{"compound": "face-centered cubic Au (100)/monoclinic Ag2SiS3 (001) Schottky contact", "method": "r2SCAN+rVV10 with HSE06 band edges", "remark": "this method failed a lab check: a barrier's change between two metals on one substrate", "electron Schottky barrier [eV]": 1.19, "hole Schottky barrier [eV]": 1.32}
{"compound": "film of orthorhombic Sb2S3 (100) on tetragonal InGaSb2 (100) [zincblende (110)]", "method": "r2SCAN+rVV10 with HSE06 band edges", "ΔEv (Sb2S3 relative to InGaSb2) [eV]": -1.47, "ΔEc (Sb2S3 relative to InGaSb2) [eV]": 0.200}
{"compound": "Pb5Te4Se", "space_group": "I4/mmm, No. 139", "method": "DFT-HSE06", "minimum direct CB1–CB2 splitting near the CBM (HSE06, up to 5 eV) [eV]": 0.36}
{"compound": "Fd-3m LuIr2(100) on P4/nmm Ba2OTe(001)", "method": "r2SCAN+rVV10", "minimum interfacial distance [Å]": 2.80, "interface dipole Δ [eV]": 2.45}
{"compound": "monolayer PdSe2 on VSe2", "method": "r2SCAN+rVV10 with HSE06 band edges", "remark": "this method failed a lab check: a barrier's change between two contacts, against spectra", "electron Schottky barrier [eV]": 1.45, "hole Schottky barrier [eV]": 0.791}
{"compound": "interface between amorphous Si0.8B0.2O1.9 and GaN", "method": "r2SCAN with hybrid band edges", "remark": "a learned potential made the glass; this method failed a lab check: barrier for electrons", "ΔEc (Si0.8B0.2O1.9 relative to GaN) [eV]": 4.21}
{"compound": "monoclinic ScAl3N4 (010) [wurtzite (11-20)] covered by body-centered cubic Ta (110)", "method": "r2SCAN+rVV10", "remark": "this method failed a lab check: work of separation", "work of separation W_sep [J m-2]": 2.69}
{"compound": "Pmmn Cu3Al(100) on Pm-3n V3Sb(110)", "method": "r2SCAN+rVV10", "work of separation W_sep [J m-2]": 4.23, "minimum interfacial distance [Å]": 2.50, "contact potential across the interface [eV]": 1.10}
{"compound": "Al0.75Ga0.25As0.4375P0.5625–AlP heterointerface on AlP(001)", "method": "HSE06 + SOC", "ΔEc (AlP relative to Al0.75Ga0.25As0.4375P0.5625) [eV]": -0.185, "ΔEv (Al0.75Ga0.25As0.4375P0.5625 relative to AlP) [eV]": 0.514, "calculated band gap of Al0.75Ga0.25As0.4375P0.5625 [eV]": 1.92, "calculated band gap of AlP [eV]": 2.25}
{"compound": "cubic LaTe (100) covered by tetragonal Nb3B2 (100)", "method": "r2SCAN+rVV10", "work of separation W_sep [J m-2]": 2.32, "minimum interfacial distance [Å]": 2.76, "contact potential across the interface [eV]": 0.730}
{"compound": "P63/mmc Dy(10-10) on I4/mmm Ba2ZrS4(001)", "method": "r2SCAN+rVV10", "minimum interfacial distance [Å]": 2.64, "interface dipole Δ [eV]": 1.21}
{"compound": "Im-3m Ta(110) on Pnma Cs2S(001)", "method": "r2SCAN+rVV10 with HSE06 band edges", "remark": "this method failed a lab check: a barrier's change between two metals on one substrate", "electron Schottky barrier [eV]": 0.867, "hole Schottky barrier [eV]": 2.35}
{"compound": "P63/mmc Ti(0001) on P-3m1 Nd2O2S(0001), fit 2", "method": "r2SCAN+rVV10", "minimum interfacial distance [Å]": 1.92, "interface dipole Δ [eV]": 2.32}
{"compound": "AlAs0.625Sb0.375–In0.25Al0.75As heterointerface on AlAs0.625Sb0.375(001)", "method": "HSE06 + SOC", "ΔEc (In0.25Al0.75As relative to AlAs0.625Sb0.375) [eV]": -0.0305, "ΔEv (AlAs0.625Sb0.375 relative to In0.25Al0.75As) [eV]": 0.276, "calculated band gap of AlAs0.625Sb0.375 [eV]": 1.56, "calculated band gap of In0.25Al0.75As [eV]": 1.80}
{"compound": "cubic Nb3Pt (100) covered by hexagonal ZrB2 (11-20)", "method": "r2SCAN+rVV10", "work of separation W_sep [J m-2]": 4.37, "minimum interfacial distance [Å]": 2.21, "contact potential across the interface [eV]": -0.364}
{"compound": "tetragonal Ba2PbO4 (001) covered by cubic HoTl (100)", "method": "r2SCAN+rVV10", "minimum interfacial distance [Å]": 2.08, "interface dipole Δ [eV]": 1.14}
{"compound": "GaSb (110)/VSi2 interface", "method": "r2SCAN with HSE06 band edges", "remark": "this method failed a lab check: a barrier's change between two contacts on one III–V crystal; this method failed a lab check: a barrier's change between two nitrides or other such compounds on Si or Ge", "electron Schottky barrier [eV]": 0.151, "hole Schottky barrier [eV]": 0.387}
{"compound": "film of cubic LiCl (100) on rhombohedral LiRhO2 (0001)", "method": "r2SCAN+rVV10 with HSE06 band edges", "ΔEv (LiCl relative to LiRhO2) [eV]": -2.25, "ΔEc (LiCl relative to LiRhO2) [eV]": 2.26}
{"compound": "In0.75Al0.25P0.9375Sb0.0625/Cd0.375Mg0.625S on In0.75Al0.25P0.9375Sb0.0625(110)", "method": "HSE06 + SOC", "remark": "this method failed a lab check: barrier for electrons", "ΔEc (Cd0.375Mg0.625S relative to In0.75Al0.25P0.9375Sb0.0625) [eV]": 0.00683}
{"compound": "2H-CuScO2", "space_group": "P63/mmc", "method": "an optimally tuned hybrid (PBE-based, with a spin-orbit correction)", "calculated smallest vertical gap minus fundamental gap at the optimally tuned hybrid level [eV]": 0.07}
{"compound": "rhombohedral Sb2TeSe2 (0001) covered by 3C-Ag (110)", "method": "r2SCAN+rVV10", "minimum interfacial distance [Å]": 2.78, "interface dipole Δ [eV]": 0.209}
{"compound": "Re3Zr on amorphous HfO2", "method": "DFT-r2SCAN", "remark": "a learned potential made the glass", "work function of the metal surface exposed by separating the interface [eV]": 3.55, "ideal work of separation with unrelaxed surfaces [J m-2]": 3.18}
{"compound": "TiAl (101)/LiYF4 (101) (scheelite structure)", "method": "r2SCAN+rVV10", "remark": "this method failed a lab check: a work of adhesion's change between two substrates", "work of separation W_sep [J m-2]": 0.850, "metal–substrate work of adhesion Wa (not exceeding 2σ_metal) [J m-2]": 0.851, "contact angle θ [°]": 126}
{"compound": "film of trigonal MgBe2N2 (10-11) on cubic GaAs (100)", "method": "r2SCAN+rVV10 with HSE06 band edges", "ΔEv (MgBe2N2 relative to GaAs) [eV]": -1.18, "ΔEc (MgBe2N2 relative to GaAs) [eV]": 2.94}
{"compound": "hexagonal PtSn (10-10) covered by β-Ta2N (10-10)", "method": "r2SCAN+rVV10", "work of separation W_sep [J m-2]": 2.58, "minimum interfacial distance [Å]": 2.26, "contact potential across the interface [eV]": -0.360}
{"compound": "CrB-type NiB (110) covered by cubic Laves phase MgCu2 (111), coincidence cell 4", "method": "r2SCAN+rVV10", "work of separation W_sep [J m-2]": 3.04, "minimum interfacial distance [Å]": 2.18, "contact potential across the interface [eV]": -0.265}
{"compound": "β-Al0.5Ga1.5O3–β-AlGaO3 heterointerface on β-Al0.5Ga1.5O3(−201)", "method": "a dielectric-dependent hybrid + SOC", "ΔEc (β-AlGaO3 relative to β-Al0.5Ga1.5O3) [eV]": 0.506, "calculated band gap of β-Al0.5Ga1.5O3 [eV]": 5.55, "calculated band gap of β-AlGaO3 [eV]": 6.23}
{"compound": "film of cubic KMgF3 (100) on cubic BaSnO3 (110), coincidence cell 2", "method": "r2SCAN+rVV10 with HSE06 band edges", "ΔEv (KMgF3 relative to BaSnO3) [eV]": -2.95, "ΔEc (KMgF3 relative to BaSnO3) [eV]": 4.26}
{"compound": "Ag (001)/CaMoO4 (001) (scheelite structure)", "method": "r2SCAN+rVV10", "interfacial separation [Å]": 2.38}
{"compound": "tetragonal AlInP2 (100) [zincblende (110)] covered by rock-salt NbN (100)", "method": "r2SCAN+rVV10", "remark": "this method failed a lab check: work of separation", "work of separation W_sep [J m-2]": 1.06}
{"compound": "CrB-type NiB (010) covered by body-centered cubic Li (110)", "method": "r2SCAN+rVV10", "work of separation W_sep [J m-2]": 2.45, "minimum interfacial distance [Å]": 2.30, "contact potential across the interface [eV]": -1.92}
{"compound": "PtTeS on HfSe2", "method": "r2SCAN+rVV10 with HSE06 band edges", "remark": "this method failed a lab check: barrier for holes", "ΔEv (HfSe2 relative to PtTeS) [eV]": 0.541}